DFT results

Ga2NP(11-20) surface [P3m1, no. 156] (7.0 Å film) was studied in PBEsol, where its CBM depth below vacuum equals 4.24 eV.